First-principles data

compound; space group; case; method; near-Fermi-level density of states (DOS, window half-width ≈ 0.2 eV) [states/eV per atom]
InLa2Si; P4/mmm, #123; at the lattice parameters of La2InGa; v2-sregTM; 0.956